Calculated properties

1. wurtzite AlN with Mg on 16.7% of the cation sites and Hf on 16.7% of the cation sites, (0001) film at 0% biaxial strain, one quasi-random Al32Mg8Hf8N48 cell, uniform polarization reversal through the layered hexagonal structure: r2SCAN+rVV10 average volume per cation in the transition-state structure 20.45 Å3, transition-state c/a ratio 1.394, computed band-gap energy (at the transition state) 1.22 eV
2. baddeleyite (ZrO2), N–Y defect pair (N_O–Y_Zr), most stable geometry for each charge state: r2SCAN (remark: the supercell may bias an open shell's anisotropy; not checked against measurements) lowest principal elastic dipole moment at charge +3 and EF = Ev (positive sign: defect expands the lattice) 10.4 eV, intermediate principal value of the elastic dipole tensor (positive = expansive) for charge state +3, Fermi level at the VBM 12.8 eV, maximum eigenvalue of the elastic dipole tensor Pij for q = +3 and EF = E_VBM (positive = expansive) 21.0 eV
3. homogeneous gas-phase silylation step VCl4 + Si2Cl6 → V(SiCl3)Cl3 + SiCl4: transition-state theory with Eckart tunneling on PBE0-D3(BJ)//ωB97X-D3(BJ) (remark: not checked against measurements) log₁₀[k∞(100 °C)/(cm³ molec⁻¹ s⁻¹)] -45.1, log₁₀[k∞(200 °C)/(cm³ molec⁻¹ s⁻¹)] -38.8, log₁₀[k∞(300 °C)/(cm³ molec⁻¹ s⁻¹)] -34.6, log₁₀[k∞(400 °C)/(cm³ molec⁻¹ s⁻¹)] -31.7
4. amorphous GeO2, one H2 molecule, at one cell's lowest site, centred 2.89 Å from the nearest atom of the undisturbed glass, closest contact H to O 2.75 Å: r2SCAN+rVV10 (remark: not checked against measurements; a learned potential made the glass) insertion energy (from the gas phase, negative when bound) -0.15 eV, ZPE term in the dissolution energy 0.08 eV